First-principles data

Task: estimate the r2SCAN shifted to the HSE06 gap result for rhombohedral Bi1 Ca2 Gd1 O6 (R3).
Answer: E$_{onset}$ (direct absorption, α = 1/μm) 3.80 eV, calculated absorption onset relative to the band gap 0.21 eV, E$_{onset}$ (direct absorption, α = 10/μm) 4.04 eV, α at 589 nm (direct transitions only) 0.00 per μm and ideal PCE at 0.5 μm absorber thickness (direct transitions only) 0.2 %

Q: What does r2SCAN+rVV10 shifted to the HSE06 gap give for rhombohedral Br9 Cs3 Er2 (R-3c) (remark: 4f levels left out)?
A: The E$_{onset}$ (direct absorption, α = 1/μm) is 5.47 eV, the calculated absorption onset relative to the band gap is 0.21 eV, the E$_{onset}$ (direct absorption, α = 10/μm) is 5.54 eV, the α at 589 nm (direct transitions only) is 0.00 per μm and the ideal PCE at 0.5 μm absorber thickness (direct transitions only) is 0.0 %.

Task: estimate the r2SCAN+rVV10 shifted to the HSE06 gap result for rhombohedral Ba3 S6 Sc1 Y1 (R-3c).
Answer: E$_{onset}$ (direct absorption, α = 1/μm) 3.09 eV, calculated absorption onset relative to the band gap 0.06 eV, E$_{onset}$ (direct absorption, α = 10/μm) 3.16 eV, α at 589 nm (direct transitions only) 0.00 per μm and ideal PCE at 0.5 μm absorber thickness (direct transitions only) 3.4 %

Task: estimate the r2SCAN shifted to the HSE06 gap result for SrCuZn2F8 (Cmmm).
Answer: E$_{onset}$ (direct absorption, α = 1/μm) 6.35 eV, calculated absorption onset relative to the band gap 1.92 eV, E$_{onset}$ (direct absorption, α = 10/μm) 6.71 eV, α at 589 nm (direct transitions only) 0.00 per μm and ideal PCE at 0.5 μm absorber thickness (direct transitions only) 0.0 %

Task: estimate the r2SCAN+U+rVV10 shifted to the HSE06 gap result for CrSbF10 (P21/c).
Answer: E$_{onset}$ (direct absorption, α = 1/μm) 3.62 eV, calculated absorption onset relative to the band gap 0.49 eV, E$_{onset}$ (direct absorption, α = 10/μm) 5.04 eV, α at 589 nm (direct transitions only) 0.00 per μm and ideal PCE at 0.5 μm absorber thickness (direct transitions only) 0.8 %

Q: What does r2SCAN+U shifted to the HSE06 gap give for monoclinic Cr1 Cs1 F6 Mo1 (C2/c)?
A: The E$_{onset}$ (direct absorption, α = 1/μm) is 4.98 eV, the calculated absorption onset relative to the band gap is 1.07 eV, the E$_{onset}$ (direct absorption, α = 10/μm) is 9.58 eV, the α at 589 nm (direct transitions only) is 0.00 per μm and the ideal PCE at 0.5 μm absorber thickness (direct transitions only) is 0.0 %.

Task: estimate the r2SCAN shifted to the HSE06 gap result for monoclinic Eu1 F7 Sn1 (P2$_{1}$/c).
Answer: E$_{onset}$ (direct absorption, α = 1/μm) 5.10 eV, calculated absorption onset relative to the band gap 0.00 eV, E$_{onset}$ (direct absorption, α = 10/μm) 10.88 eV, α at 589 nm (direct transitions only) 0.00 per μm and ideal PCE at 0.5 μm absorber thickness (direct transitions only) 0.0 %

Q: What does r2SCAN+rVV10 shifted to the HSE06 gap give for Y2H2Br3Cl (P3m1)?
A: The E$_{onset}$ (direct absorption, α = 1/μm) is 4.82 eV, the calculated absorption onset relative to the band gap is 0.08 eV, the E$_{onset}$ (direct absorption, α = 10/μm) is 4.92 eV, the α at 589 nm (direct transitions only) is 0.00 per μm and the ideal PCE at 0.5 μm absorber thickness (direct transitions only) is 0.0 %.

Q: What does r2SCAN shifted to the HSE06 gap give for tetragonal F6 Mg2 Na1 Tl1 (P4/mmm)?
A: The E$_{onset}$ (direct absorption, α = 1/μm) is 5.65 eV, the calculated absorption onset relative to the band gap is 0.00 eV, the E$_{onset}$ (direct absorption, α = 10/μm) is 5.71 eV, the α at 589 nm (direct transitions only) is 0.00 per μm and the ideal PCE at 0.5 μm absorber thickness (direct transitions only) is 0.0 %.

Task: estimate the r2SCAN shifted to the HSE06 gap result for monoclinic Cu1 F9 Tl3 Zn2 (C2/m).
Answer: E$_{onset}$ (direct absorption, α = 1/μm) 3.29 eV, calculated absorption onset relative to the band gap 0.13 eV, E$_{onset}$ (direct absorption, α = 10/μm) 5.12 eV, α at 589 nm (direct transitions only) 0.00 per μm and ideal PCE at 0.5 μm absorber thickness (direct transitions only) 1.9 %

Q: What does r2SCAN shifted to the HSE06 gap give for tetragonal O2 Pa1 Rb1 S1 (P4mm)?
A: The E$_{onset}$ (direct absorption, α = 1/μm) is 3.46 eV, the calculated absorption onset relative to the band gap is 0.03 eV, the E$_{onset}$ (direct absorption, α = 10/μm) is 3.66 eV, the α at 589 nm (direct transitions only) is 0.00 per μm and the ideal PCE at 0.5 μm absorber thickness (direct transitions only) is 1.4 %.

Task: estimate the r2SCAN shifted to the HSE06 gap result for monoclinic Ba1 F8 Sc2 (C2).
Answer: E$_{onset}$ (direct absorption, α = 1/μm) 8.99 eV, calculated absorption onset relative to the band gap 0.11 eV, E$_{onset}$ (direct absorption, α = 10/μm) 9.22 eV, α at 589 nm (direct transitions only) 0.00 per μm and ideal PCE at 0.5 μm absorber thickness (direct transitions only) 0.0 %

Task: estimate the r2SCAN+rVV10 shifted to the HSE06 gap result for trigonal Cl6 In1 Sc1 Sn1 (P312).
Answer: E$_{onset}$ (direct absorption, α = 1/μm) 3.72 eV, calculated absorption onset relative to the band gap 0.15 eV, E$_{onset}$ (direct absorption, α = 10/μm) 3.78 eV, α at 589 nm (direct transitions only) 0.00 per μm and ideal PCE at 0.5 μm absorber thickness (direct transitions only) 0.5 %

Task: estimate the r2SCAN+rVV10 shifted to the HSE06 gap result for orthorhombic Br3 Ca1 Cl1 Cs2 (Immm).
Answer: E$_{onset}$ (direct absorption, α = 1/μm) 5.91 eV, calculated absorption onset relative to the band gap 0.10 eV, E$_{onset}$ (direct absorption, α = 10/μm) 6.48 eV, α at 589 nm (direct transitions only) 0.00 per μm and ideal PCE at 0.5 μm absorber thickness (direct transitions only) 0.0 %

Task: estimate the r2SCAN shifted to the HSE06 gap result for monoclinic AlPO$_{4}$ (aluminium orthophosphate) (C2).
Answer: E$_{onset}$ (direct absorption, α = 1/μm) 8.97 eV, calculated absorption onset relative to the band gap 1.53 eV, E$_{onset}$ (direct absorption, α = 10/μm) 9.53 eV, α at 589 nm (direct transitions only) 0.00 per μm and ideal PCE at 0.5 μm absorber thickness (direct transitions only) 0.0 %

Task: estimate the r2SCAN shifted to the HSE06 gap result for triclinic Li$_{4}$P$_{2}$O$_{7}$ (tetralithium diphosphate) (P-1).
Answer: E$_{onset}$ (direct absorption, α = 1/μm) 8.46 eV, calculated absorption onset relative to the band gap 0.77 eV, E$_{onset}$ (direct absorption, α = 10/μm) 9.31 eV, α at 589 nm (direct transitions only) 0.00 per μm and ideal PCE at 0.5 μm absorber thickness (direct transitions only) 0.0 %